DFT results

ZnInGaO4 in R3m, Ba on In's site, ordered model, charge -1; HSE06 (remark: its small supercell probably lowers the symmetry); Ba-O bond length (3 nearest O atoms): 2.48 Å; longitudinal force constant ΦL(Ba–O) for the 3 O atoms nearest to Ba: 4.8 eV/Å²; 4th shortest Ba–O interatomic distance: 2.56 Å; Ba–O stretching force constant for the 4th nearest O atom: 3.0 eV/Å²; distance from Ba to each of its 5th through 6th closest O neighbors: 2.58 Å; k_stretch(Ba–O) for the 5th–6th nearest O: 2.9 eV/Å²